Simulation summary

α-cristobalite SiO<sub>2</sub>(101) surface with 4.9 single silanol groups per nm², Si atom (in H4NSi; bonded to 2 H and N, and to O of the surface) of the adsorbed product of the step O-SiH2(NEt2)* + NH3 → O-SiH2(NH2)* + HNEt2 (earlier: SiH2(NEt2)2 binds at O-H and loses NEt2 as HNEt2), surface coverage 0.61 nm⁻² / r²SCAN on r²SCAN+rVV10 geometries (remark: the product may have lower forms) / initial-state Bader charge of Si (no core hole): 2.91 e / Bader atomic charge q(Si) in the core-hole final state, hole charge counted: 2.58 e / screening electrons gained by the adsorbate with the core hole (Bader count, which overstates charge transfer): 0.23
4H-silicon carbide (P6<sub>3</sub>mc, No. 186), carbon divacancy (V<sub>C</sub>–V<sub>C</sub>), 4H structure, charge state 0, at the carbon site coordinated by 4 silicon atoms at 1.89 Å / r2SCAN (remark: the vacancy's electrons may be shared out unevenly) / partial charge q from Bader analysis of one Si atom 3.3 Å away from the defect center, the lower in signed value of 2 types there: 1.76 e / net Bader charge of one silicon atom located 3.3 Å from the center of the defect, for the higher-valued of 2 kinds of site there: 2.14 e / Bader effective charge of an individual C atom at a distance of 3.4 Å from the defect center: -2.70 e / C Bader charge averaged over 4 atoms located 4.0 Å from the center of the defect: -2.69 e / Bader effective charge of an individual C atom at a distance of 4.6 Å from the defect center: -2.70 e
bare Si(100), with buckled dimers (p(2×2)), surface Si atom (bonded to 3 Si, and to O of the adsorbate; 0.3 Å below the adsorbate-free surface's top heavy atom) beside the adsorbed product of the step MoO2Cl2 → MoO2Cl* + Cl*, coverage 0.85 per nm² / r²SCAN on r²SCAN+rVV10 geometries (remark: the product may have lower forms) / initial-state Bader charge of Si (no core hole): 0.85 e
W2C (P-31m), Si migration by the vacancy mechanism, on W's site, paired with a vacancy of W / r2SCAN / silicon Bader net charge in the minimum-energy state: 0.82 e / μ(Si) in the lowest-energy state: 0.0 μB / ΔV<sub>rel</sub> (ground state): -3.9 Å3 / shortest Si-C distance in the lowest-energy state: 1.90 Å / shortest Si-W distance in the lowest-energy state: 2.46 Å
bare (010) surface of NiSi (space group Pnma, b < a and b < c), Si atom (bonded to 3 H, and to 2 Ni of the surface; one of 2 alike) of intact adsorbed Si2H6, surface coverage 0.89 nm⁻² / r²SCAN on r²SCAN+rVV10 geometries (remark: the thin slab distorts; the surface is metastable, as it has a lower form; at best metastable, as a reacted form is lower) / initial-state Bader charge of Si (no core hole): 1.92 e / Bader atomic charge q(Si) in the core-hole final state, hole charge counted: 0.87 e / screening electrons gained by the adsorbate with the core hole (Bader count, which overstates charge transfer): 1.03 / range of initial-state Si 2p3/2 core-level shifts among like atoms (max − min): 0.06 eV
β-silicon nitride, vacancy-Ti pair (V<sub>N</sub>–Ti<sub>Si</sub>), charge state -1, at the N site with 3 Si neighbors at 1.73 Å / r2SCAN (remark: the vacancy's electrons may be shared out unevenly) / Si Bader charge averaged over 2 atoms located 2.1 Å from the center of the defect: 1.98 e / N Bader charge averaged over 3 atoms located 2.4 Å from the center of the defect: -2.13 e / Bader effective charge of an individual N atom at a distance of 2.8 Å from the defect center: -2.31 e / N Bader charge averaged over 2 atoms located 2.9 Å from the center of the defect: -2.30 e / Si Bader charge averaged over 2 atoms located 3.1 Å from the center of the defect: 3.08 e / N Bader charge averaged over 2 atoms located 3.1 Å from the center of the defect: -2.31 e
HfSiO4 (I41/amd), N on O's site, charge -1 / r2SCAN / Bader effective charge of an individual Si atom at a distance of 1.6 Å from the defect center: 3.14 e / Bader effective charge of an individual Hf atom at a distance of 2.0 Å from the defect center: 2.66 e / Bader effective charge of an individual Hf atom at a distance of 2.1 Å from the defect center: 2.68 e / O Bader charge averaged over 2 atoms located 2.5 Å from the center of the defect: -1.48 e / O Bader charge averaged over 2 atoms located 2.8 Å from the center of the defect: -1.47 e / O Bader charge averaged over 4 atoms located 2.9 Å from the center of the defect: -1.48 e
clean CoSi<sub>2</sub>(111) with the surface stacking sequence Si/Co/Si, surface Si atom (bonded to 3 Co, and to N of the adsorbate; level with the adsorbate-free surface's top heavy atom) beside intact adsorbed NMe3, surface coverage 0.91 nm⁻² / r²SCAN on r²SCAN+rVV10 geometries / initial-state Bader charge of Si (no core hole): 0.83 e / Bader atomic charge q(Si) in the core-hole final state, hole charge counted: -0.02 e
Si0.5Ge0.5(100)-(2×1), with one H on each dimer atom, surface Si atom (bonded to Si and Ge, and to 2 O of the adsorbate; level with the adsorbate-free surface's top heavy atom) beside intact adsorbed O3, coverage 0.82 per nm² / r²SCAN on r²SCAN+rVV10 geometries (remark: one random arrangement of the alloy; at best metastable, as a reacted form is lower; a bond of the surface opens) / initial-state Bader charge of Si (no core hole): 1.50 e / Bader atomic charge q(Si) in the core-hole final state, hole charge counted: 0.95 e
bare (111)-oriented rhodium surface, Si atom (bonded to 2 N and 2 C) of intact adsorbed SiMe2(NMe2)2, surface coverage 1.01 nm⁻² / r²SCAN on r²SCAN+rVV10 geometries / initial-state Bader charge of Si (no core hole): 2.89 e
aluminum (Fm-3m, No. 225), substitutional Si, 108 atoms in the defect-free supercell / r2SCAN / net Bader charge of silicon: -1.66 e / shortest Si-Al interatomic distance: 2.80 Å / Si off-site displacement: 0.00 Å / CN(Si): 12 / Ω<sub>rel</sub>: -2.0 Å3 / one-third of the trace of the elastic dipole tensor: -1.2 eV
bare (0001)-oriented ruthenium surface, Si atom (in ClSi; bonded to Cl, and to 3 Ru of the surface) of reacted SiCl2 (split into ClSi (on Ru) and Cl (on Ru)), surface coverage 0.99 nm⁻² / r²SCAN on r²SCAN+rVV10 geometries (remark: other products may be lower) / initial-state Bader charge of Si (no core hole): 1.22 e / Bader atomic charge q(Si) in the core-hole final state, hole charge counted: 0.35 e / screening electrons gained by the adsorbate with the core hole (Bader count, which overstates charge transfer): 1.65